We ran r2SCAN+rVV10 on the PtSn₄ (110) surface (space group Ccce, no. 68) (8.4 Å film) (remark: doubtful: it includes the strain energy of another functional's geometry) and found that its E_surf is 0.78 J m-2.
We ran SevenNet-0 (machine-learned potential) on TlYS2 (space group R-3m) and found that its mean atomic volume is 26.7 Å^3/atom.
We ran PBEsol on a neutral vacancy on the copper sublattice (V_Cu) in AgAlCu (space group P3m1, no. 156) (27-atom cell) (remark: doubtful: the k-mesh, or the interpolation on it, may be too coarse) and found that its density of electronic states g(E) within roughly 0.4 eV on either side of the Fermi level is 0.314 states/eV per atom.
When CsK3Ta2Cl12 (space group P-4m2) is calculated with PBE, the ΔH_mix relative to Cs₂TaCl₆ (Fm3̄m) and K₂TaCl₆ (Fm3̄m) is 2.980 meV atom⁻¹.
When the (100) surface of HfZrAs4 (space group Pmn21) (5.5 Å film) is calculated with LDA, the workfunction is 4.76 eV.
We ran RPBE on ZrNiGe2 (space group Pmn21) and found that its mean atomic volume is 17.2 Å^3/atom.
When a sheet of Ge4TeSe3 is calculated with PBEsol (remark: doubtful), the conduction band minimum below the vacuum level is 3.41 eV.
When a two-dimensional structure of AlBN₂ is calculated with RPBE, the conduction band minimum below the vacuum level is 1.11 eV.
We ran PBE+D4 on neutral gold on the indium site (Au_In) in Au₄In₂Rb (space group I4/mcm, no. 140) (28-atom cell) and found that its density of electronic states g(E) within roughly 0.4 eV on either side of the Fermi level is 0.305 states/eV per atom.
We ran PW91 on the MnP-type GeRh (001) surface (13.0 Å film) and found that its density of electronic states g(E) within roughly 0.2 eV on either side of the Fermi level is 0.483 states/eV per atom.
When a two-dimensional structure of GaSeTeTl (space group P3m1, no. 156) (1 layer) is calculated with HSE06 (remark: doubtful), the ionization potential is 5.54 eV.
We ran HSE06 on Al₄AsSb₃ (space group P4̄3m, no. 215) and found that its theoretical energy band gap is 1.41 eV.
We ran HSE06 on neutral arsenic on the aluminum site (As_Al) (site 2 of 2) in Al₂As₃B (space group P3m1, no. 156) (24-atom cell) and found that its theoretical E_LUMO − E_HOMO is 0.000 eV.
When the CK (100) surface (space group Immm, no. 71) (9.3 Å film) is calculated with PBEsol, the mean NN distance is 2.090 Å, the slab thickness between the outermost nuclei is 6.956 Å and the minimum nearest-neighbour distance is 1.265 Å.
We ran PBEsol on La2Ag4MgIn (space group P4/mmm) (remark: doubtful: it includes the strain energy of another functional's geometry) and found that its ΔH_mix relative to LaAg₂In (Fm3̄m) and LaAg₂Mg (Fm3̄m) is 4.733 meV atom⁻¹.
We ran PBEsol on the As₂CrMn (010) surface (space group Pmc2₁, no. 26) (12.2 Å film) and found that its net magnetic moment μ is 0.93 μB per atom.
We ran r2SCAN on the (001) surface of PdAs2 (space group Pa-3) (6.0 Å film) and found that its mean NN distance is 2.397 Å, its slab thickness between the outermost nuclei is 4.103 Å and its minimum nearest-neighbour distance is 2.382 Å.
When the Pb₃S₂Se (101̄0) surface (space group P3̄m1, no. 164) (7.3 Å film) is calculated with TPSS, the theoretical E_g (direct) is 1.147 eV.
We ran SevenNet-0 (machine-learned potential) on Pd substituting for Cu in Be8Cu2MgCd (space group P-4m2) (1 in 8) and found that its substitution energy E_sub is -1.23 eV.
When the (010) surface of YSc2AlN4 (space group Cm) (4.7 Å film) is calculated with PBEsol, the mean NN distance is 2.044 Å, the slab thickness between the outermost nuclei is 3.326 Å and the minimum nearest-neighbour distance is 1.832 Å.
When a sheet of Sb4Se3Te3 is calculated with LDA, the a-axis length is 4.075 Å, the b-axis lattice constant is 11.29 Å, the mean NN distance is 2.759 Å, the thickness t measured between outermost atomic centres is 11.78 Å and the mean interatomic distance between tellurium and its 2 nearest neighbouring atoms is 2.918 Å.
When a substitutional aluminum impurity at the magnesium site (Al_Mg) in zinc-blende MgSe (3.7% Al) is calculated with HSE06, the theoretical largest energy gap near the Fermi level is 3.248 eV, the theoretical E_LUMO − E_HOMO is 0.000 eV, the cell spin magnetic moment is 1 μ_B and the largest atomic spin magnetic moment is 0.058 μ_B. Experimentally, undoped MgSe (zinc blende, F-43m) has a band gap of 4.05 eV (300 K).
When a substitutional copper impurity at the palladium site (Cu_Pd) in CoPdSi₄ (space group P4/mmm, no. 123) (1 in 4) is calculated with PBEsol, the substitution energy E_sub is 1.31 eV.
We ran PBE on CGe₄Si₆Sn (space group Cm, no. 8) and found that its E_f is 0.21 eV atom⁻¹.